Compound	Space group	Theory	Calculated band gap [eV]
SnGe4Si	Imm2	HSE06	0.5